Simulation summary

r2SCAN ΔSCF on r2SCAN+rVV10 geometries run on hydroxylated (-111) surface of monoclinic ZrO2 with 4.5 bridging OH groups per nm², O atom (bonded to H and C; donating an H bond to O) of intact adsorbed EtCOOH, coverage 0.75 per nm² (remark: its lab check passed, but had no case like this; at best metastable, as a reacted form is lower; a bond of the surface opens) finished: O 1s binding energy (referenced to the vacuum level of the adsorbate-free surface, calibrated to one measured line) = 537.49 eV, oxygen 1s core-electron binding energy shift (ΔCEBE) from the same level in the substrate = 2.83 eV, initial-state contribution to the O 1s core-level shift relative to the substrate peak = 1.33 eV, ΔBE_final(O 1s) vs. substrate peak = 1.50 eV